| formula | case | functional | remark | (+5/+2) charge transition level above the VBM of amorphous InGaZnO₄ [eV] |
|---|---|---|---|---|
| an O vacancy with added N near the interface of amorphous SiO2 on amorphous InGaZnO4 | 2.2 Å into the amorphous InGaZnO4 from interface 1 | HISS | one site in one model; the passivant doesn't stay bonded at the defect; includes a wider rearrangement of the stack; an unsure charge correction; the same calculation in HSE06 missed its lab check | 2.12 |